DFT results

Task: estimate the r²SCAN+rVV10 result for TiO2 (anatase, 8 f.u. cell, 1 Zr in place of Ti) (pseudomorphic (101) layer, equibiaxial strain +2%, crystal symmetry P1) (remark: not checked against measurements).
Answer: normalized projection of the VBM onto O atoms 0.97 and Ti character of the CBM 0.97

Task: estimate the r²SCAN result for Ti at the Si position next to the N vacancy in beta-silicon nitride (P6_3/m) (net charge -1, on the nitrogen lattice site with 3 N–Si bonds of 1.73 Å) (remark: such values missed their lab check).
Answer: initial-state N 1s core-level binding-energy shift relative to the perfect crystal (single atom 2.4 Å from the defect center, lower value of the 2 inequivalent sites at that distance) -1.39 eV, initial-state N 1s core-level binding energy shift relative to the pristine crystal, averaged over 2 atoms at 2.4 Å from the defect center (higher value of 2 inequivalent site types at that distance) -1.13 eV, initial-state N 1s core-level binding energy shift relative to the pristine crystal for an atom 2.8 Å from the defect center -0.54 eV, mean initial-state N 1s binding energy shift of 2 atoms at 2.9 Å from the defect centre, relative to the pristine crystal -0.07 eV, mean initial-state N 1s binding energy shift of 2 atoms at 3.1 Å from the defect centre, relative to the pristine crystal -0.67 eV and mean initial-state N 1s binding energy shift of 2 atoms at 3.3 Å from the defect centre, relative to the pristine crystal -0.47 eV

Task: estimate the rev-vdW-DF2 result for Sc(CH3C(CH2)CH3)I2 adsorbed on Al/Sc-terminated Al3Sc(111).
Answer: shortest Sc-Al distance (adsorbate Sc, surface Al) 2.80 Å, shortest I-Sc distance (adsorbate I, surface Sc) 3.01 Å, internal Sc-C bond length of the adsorbate 2.46 Å, longest C-C bond length in the adsorbate 1.50 Å and internal Sc-I bond length of the adsorbate 2.84 Å

Q: What does DFT-LDA give for the perovskite compound SrTiO3 ((110) film clamped to the lattice of BaSnO3, space group Cc, pseudocubic axes a ≤ b, single domain at 0 K and fixed strain) (remark: the same calculation in r2SCAN+rVV10 missed its lab check; the cell is polar, so this may be a frozen ferroelectric's response; omits the quantum motion that keeps real SrTiO3 non-polar)?
A: The minimum principal static relative permittivity is 25.5, the second-largest principal static dielectric constant is 43.8 and the largest principal static dielectric constant is 76.2.

Q: What does binary-encounter-Bethe (BEB) theory on Hartree-Fock orbitals with an ωB97M-V threshold give for gaseous S2F2 (name: disulfur difluoride) (remark: not checked against measurements)?
A: The electron energy E_max at peak ionization cross section is 89 eV.

Q: What does RPBE on rescaled r²SCAN geometries give for a free-standing 1.34 nm thick (010) film of NiSi (Pnma) (8 atomic layers, 300 K, current along [100]) (remark: not checked against measurements)?
A: The Sharvin conductance per unit width with E_F shifted by -0.2 eV is 8.15 G₀/nm, the Sharvin conductance per unit width with E_F shifted by -0.1 eV is 8.74 G₀/nm, the Sharvin conductance per unit width with E_F shifted by +0.1 eV is 10.6 G₀/nm and the Sharvin conductance per unit width with E_F shifted by +0.2 eV is 10.4 G₀/nm.

Q: What does r²SCAN with HSE06 band edges give for an interstitial Si atom in α-gallium oxide (R-3c) (remark: a lower state may be missing; an unsure finite-size correction)?
A: The E_ZPL (hole capture, initial charge +2) is 3.47 eV, the lattice reorganization energy λ (h⁺ capture, initial q = +2) is 1.55 eV, the avg. phonon energy (h⁺ capture at q = +2) is 70 meV, the S (Huang–Rhys, lower bound) for h⁺ capture at q = +2 is 22.1, the classical barrier for nonradiative hole capture in charge state +2 is 0.59 eV and the full width at half maximum of the emission band at 300 K for hole capture at charge +2 is 0.83 eV.

Q: What does rev-vdW-DF2 give for the reaction cyclo[C(CHC)CHCHCHCH]* → CHCHCHC(CH)CHC* on Rh(111) precovered with 3.0 I per nm² (1.01 nm² of surface per periodic cell) (remark: not checked against measurements)?
A: The energy change of the surface reaction, each species adsorbed on its own is 0.89 eV.

Q: What does r²SCAN + T-matrix and Boltzmann transport give for an interstitial N atom in gallium arsenide (GaAs) (charge state -1, free-carrier scattering neglected, defect concentration 1 × 10²⁰ cm⁻³) (remark: this method missed its lab check on dopants that give free carriers; the defect's scattering is probably a little low; rough, as an atom is too loosely held to be harmonic)?
A: The κ_L at 200 K is 23.6 W/m·K, the κ_L at 400 K is 14.7 W/m·K and the κ_L at 600 K is 10.8 W/m·K.

Q: What does r²SCAN ΔSCF on r²SCAN+rVV10 geometries give for a Ti atom (bonded to 4 O, and to O of the surface) of intact adsorbed Ti(OMe)4 on amorphous Al2O3 with 7.2 OH per nm² (coverage 0.90 per nm²) (remark: not checked against measurements; one small patch, and a learned potential made the glass; the surface is metastable, as it has a lower form; less sure, as electrons probably drifted into a level that the hole pulls down; less sure for a transition metal in a compound)?
A: The core-level Ti 2p3/2 binding-energy shift (relative to Ti bonded to 4 O in gaseous Ti(OMe)4) is 0.38 eV and the final-state (screening) part of the Ti 2p3/2 shift (relative to Ti bonded to 4 O in gaseous Ti(OMe)4) is -1.00 eV.

Task: estimate the r²SCAN+rVV10 result for SrTiO3 (perovskite, 8 f.u.) with 1 N-for-O and 1 F-for-O substitutions (energetically preferred among sampled configurations, mechanically free, P1 structure) (remark: not checked against measurements; its symmetry isn't settled).
Answer: normalized projection of the VBM onto O atoms 0.68, normalized projection of the VBM onto N atoms 0.24 and Ti character of the CBM 0.94

Task: estimate the r²SCAN ΔSCF result for an oxygen–zinc divacancy in zinc oxide (ZnO) (charge 0, atom: O with 3 Zn at 1.88 to 1.89 Å, 2.1 Å from the defect) (remark: such values missed their lab check).
Answer: ΔBE(O 1s) vs. defect-free bulk -1.18 eV, initial-state O 1s binding-energy shift with respect to the pristine crystal -1.21 eV and final-state relaxation contribution to the O 1s BE shift from the perfect-lattice value 0.03 eV